{"formula": "GaN(0001) with 0.75 ML OH and 0.25 ML H2O on top Ga sites", "case": "recoil ejection of Ga(OH) from the surface, kick along the outward normal to the group Ga(OH) as a whole, which has 3 Ga-N bonds to the surface and whose Ga lies 2.34 Å below the highest atom, 1.05 nm² cell at 0 K, one trajectory after a recoil of 11.01 eV", "xc": "r²SCAN molecular dynamics", "force pulling the Ga(OH) back (at 11.8 fs) [eV/Å]": 4.78, "force pulling the Ga(OH) back (at 22.3 fs) [eV/Å]": 5.90, "force pulling the Ga(OH) back (at 37.3 fs) [eV/Å]": 5.45, "force pulling the Ga(OH) back (at 56.8 fs) [eV/Å]": 1.99, "force pulling the Ga(OH) back (at 82.3 fs) [eV/Å]": 0.93, "force pulling the Ga(OH) back (at 112.3 fs) [eV/Å]": 1.09}
{"formula": "orthorhombic antimony selenide", "sg": "#62", "case": "As-on-Se substitution (As_Se), on the 4c site with 5 Sb neighbours at a mean 3.00 Å", "xc": "r²SCAN+rVV10 with HSE06 band edges", "remark": "an unsure finite-size correction; this method missed its lab check", "transition level above valence band (+5/-1) [eV]": 0.42, "transition level below conduction band (+5/-1) [eV]": 0.99}